{"formula": "the gas-phase protolysis TiBr4 + (CH3)2NNH2 → Ti(CH3N(CH3)NH)Br3 + HBr", "xc": "transition-state theory with Eckart tunneling on r²SCAN-D4//ωB97X-D3(BJ)", "remark": "the same calculation in ωB97M-V missed its lab check on rates", "log10 of the high-pressure-limit rate constant (cm³ molecule⁻¹ s⁻¹) at 100 °C": -15.4, "log10 of the high-pressure-limit rate constant (cm³ molecule⁻¹ s⁻¹) at 200 °C": -15.4, "log10 of the high-pressure-limit rate constant (cm³ molecule⁻¹ s⁻¹) at 300 °C": -15.3, "log10 of the high-pressure-limit rate constant (cm³ molecule⁻¹ s⁻¹) at 400 °C": -15.3}
{"formula": "gas-phase protolysis Ir(EtCp)(chd) + HCl → Ir(chd)Cl + EtCpH", "case": "EtCpH: 1-ethylcyclopentadiene, chd: 1,3-cyclohexadiene", "xc": "transition-state theory with Eckart tunneling on ωB97M-V//ωB97X-D3(BJ)", "remark": "this method missed its lab check on rates", "log10 of the high-pressure-limit rate constant (cm³ molecule⁻¹ s⁻¹) at 100 °C": -30.2, "log10 of the high-pressure-limit rate constant (cm³ molecule⁻¹ s⁻¹) at 200 °C": -26.6, "log10 of the high-pressure-limit rate constant (cm³ molecule⁻¹ s⁻¹) at 300 °C": -24.3, "log10 of the high-pressure-limit rate constant (cm³ molecule⁻¹ s⁻¹) at 400 °C": -22.7}
{"formula": "the gas-phase reaction Si(CH3)2(N(CH3)2)2 + Si(OH)2(OSiH3)2 → Si(CH3)2(N(CH3)2)(OSi(OH)(OSiH3)2) + HN(CH3)2", "case": "second reactant: a molecular model of a geminal silanol; surface modeled: silica", "xc": "transition-state theory with Eckart tunneling on PBE0-D3(BJ)//ωB97X-D3(BJ)", "remark": "not checked against measurements; part of the path wasn't followed, so the barrier may be higher", "log10 of the high-pressure-limit rate constant (cm³ molecule⁻¹ s⁻¹) at 100 °C": -21.9, "log10 of the high-pressure-limit rate constant (cm³ molecule⁻¹ s⁻¹) at 200 °C": -21.1, "log10 of the high-pressure-limit rate constant (cm³ molecule⁻¹ s⁻¹) at 300 °C": -20.5, "log10 of the high-pressure-limit rate constant (cm³ molecule⁻¹ s⁻¹) at 400 °C": -20.1}
{"formula": "insertion reaction TiBr4 + SiCl2 → Ti(SiBrCl2)Br3 in the gas phase", "xc": "transition-state theory with Eckart tunneling on CCSD(T)//ωB97X-D3(BJ)", "remark": "the same calculation in ωB97M-V missed its lab check on rates; part of the path wasn't followed, so the barrier may be higher; may be far slower at low pressure; its basis overbinds saddles with such heavy atoms, so the barrier is probably too low", "log10 of the high-pressure-limit rate constant (cm³ molecule⁻¹ s⁻¹) at 100 °C": -18.6, "log10 of the high-pressure-limit rate constant (cm³ molecule⁻¹ s⁻¹) at 200 °C": -17.7, "log10 of the high-pressure-limit rate constant (cm³ molecule⁻¹ s⁻¹) at 300 °C": -17.1, "log10 of the high-pressure-limit rate constant (cm³ molecule⁻¹ s⁻¹) at 400 °C": -16.6}
{"formula": "the gas-phase ligand exchange TiCl4 + SiH(CH3)3 → TiHCl3 + SiCl(CH3)3", "xc": "transition-state theory with Eckart tunneling on PW6B95-D3(BJ)//ωB97X-D3(BJ)", "remark": "not checked against measurements", "log10 of the high-pressure-limit rate constant (cm³ molecule⁻¹ s⁻¹) at 100 °C": -27.4, "log10 of the high-pressure-limit rate constant (cm³ molecule⁻¹ s⁻¹) at 200 °C": -24.6, "log10 of the high-pressure-limit rate constant (cm³ molecule⁻¹ s⁻¹) at 300 °C": -22.8, "log10 of the high-pressure-limit rate constant (cm³ molecule⁻¹ s⁻¹) at 400 °C": -21.4}
{"formula": "gas-phase addition of H2O to OsO4 to form OsO3(OH)2", "xc": "transition-state theory with Eckart tunneling on ωB97M-V//ωB97X-D3(BJ)", "remark": "not checked against measurements; may be far slower at low pressure", "log10 of the high-pressure-limit rate constant (cm³ molecule⁻¹ s⁻¹) at 100 °C": -28.8, "log10 of the high-pressure-limit rate constant (cm³ molecule⁻¹ s⁻¹) at 200 °C": -25.4, "log10 of the high-pressure-limit rate constant (cm³ molecule⁻¹ s⁻¹) at 300 °C": -23.2, "log10 of the high-pressure-limit rate constant (cm³ molecule⁻¹ s⁻¹) at 400 °C": -21.6}
{"formula": "gas-phase insertion Pt(MeCp)(CH3)3 + SiCl2 → Pt(SiCl2CH3)(MeCp)(CH3)2", "xc": "transition-state theory with Eckart tunneling on PBE0-D3(BJ)//ωB97X-D3(BJ)", "remark": "the same calculation in ωB97M-V missed its lab check on rates; may be far slower at low pressure", "log10 of the high-pressure-limit rate constant (cm³ molecule⁻¹ s⁻¹) at 100 °C": -27.0, "log10 of the high-pressure-limit rate constant (cm³ molecule⁻¹ s⁻¹) at 200 °C": -24.7, "log10 of the high-pressure-limit rate constant (cm³ molecule⁻¹ s⁻¹) at 300 °C": -23.2, "log10 of the high-pressure-limit rate constant (cm³ molecule⁻¹ s⁻¹) at 400 °C": -22.1}
{"formula": "gas-phase reaction HfCp2Cl2 + cyclo[OSiH2OSiH2OSiH2] → Hf(OSiH2OSiH2OSiH2Cl)Cp2Cl", "case": "second reactant: a molecular model of a siloxane ring of three Si; surface modeled: silica", "xc": "transition-state theory with Eckart tunneling on PBE0-D3(BJ)//ωB97X-D3(BJ)", "remark": "not checked against measurements", "log10 of the high-pressure-limit rate constant (cm³ molecule⁻¹ s⁻¹) at 100 °C": -29.4, "log10 of the high-pressure-limit rate constant (cm³ molecule⁻¹ s⁻¹) at 200 °C": -26.6, "log10 of the high-pressure-limit rate constant (cm³ molecule⁻¹ s⁻¹) at 300 °C": -24.7, "log10 of the high-pressure-limit rate constant (cm³ molecule⁻¹ s⁻¹) at 400 °C": -23.4}
{"formula": "the gas-phase ligand exchange BBr3 + SiH3N(CH3)2 → BBr2N(CH3)2 + SiH3Br", "xc": "transition-state theory with Eckart tunneling on PW6B95-D3(BJ)//ωB97X-D3(BJ)", "remark": "not checked against measurements; overstated, as the saddle lies below the reactants", "log10 of the high-pressure-limit rate constant (cm³ molecule⁻¹ s⁻¹) at 100 °C": -11.6, "log10 of the high-pressure-limit rate constant (cm³ molecule⁻¹ s⁻¹) at 200 °C": -12.5, "log10 of the high-pressure-limit rate constant (cm³ molecule⁻¹ s⁻¹) at 300 °C": -13.1, "log10 of the high-pressure-limit rate constant (cm³ molecule⁻¹ s⁻¹) at 400 °C": -13.4}
{"formula": "vapor-phase oxidative addition (OA) step PtCl2(CO)2 + SiH4 → PtH(SiH3)Cl2(CO)2", "xc": "transition-state theory with Eckart tunneling on CCSD(T)//ωB97X-D3(BJ)", "remark": "the same calculation in ωB97M-V missed its lab check on rates; may be far slower at low pressure; its basis overbinds saddles with such heavy atoms, so the barrier is probably too low", "log10 of the high-pressure-limit rate constant (cm³ molecule⁻¹ s⁻¹) at 100 °C": -25.0, "log10 of the high-pressure-limit rate constant (cm³ molecule⁻¹ s⁻¹) at 200 °C": -22.3, "log10 of the high-pressure-limit rate constant (cm³ molecule⁻¹ s⁻¹) at 300 °C": -20.6, "log10 of the high-pressure-limit rate constant (cm³ molecule⁻¹ s⁻¹) at 400 °C": -19.3}
{"formula": "gas-phase silyl group transfer between MoO2Cl2 and SiHCl3 producing MoO2(SiCl3)Cl and HCl", "xc": "transition-state theory with Eckart tunneling on PBE0-D3(BJ)//ωB97X-D3(BJ)", "remark": "not checked against measurements", "log10 of the high-pressure-limit rate constant (cm³ molecule⁻¹ s⁻¹) at 100 °C": -36.6, "log10 of the high-pressure-limit rate constant (cm³ molecule⁻¹ s⁻¹) at 200 °C": -31.9, "log10 of the high-pressure-limit rate constant (cm³ molecule⁻¹ s⁻¹) at 300 °C": -28.8, "log10 of the high-pressure-limit rate constant (cm³ molecule⁻¹ s⁻¹) at 400 °C": -26.6}
{"formula": "gas-phase oxidative addition MoCp2 + H2O → MoHCp2(OH)", "xc": "transition-state theory with Eckart tunneling on PW6B95-D3(BJ)//ωB97X-D3(BJ)", "remark": "the same calculation in ωB97M-V missed its lab check on rates; needs a change of spin, so may be far slower; may be far slower at low pressure", "log10 of the singlet-channel high-pressure limiting rate coefficient in cm³ molecule⁻¹ s⁻¹ at 100 °C": -20.7, "log10 of the singlet-channel high-pressure limiting rate coefficient in cm³ molecule⁻¹ s⁻¹ at 200 °C": -19.4, "log10 of the singlet-channel high-pressure limiting rate coefficient in cm³ molecule⁻¹ s⁻¹ at 300 °C": -18.4, "log10 of the singlet-channel high-pressure limiting rate coefficient in cm³ molecule⁻¹ s⁻¹ at 400 °C": -17.7}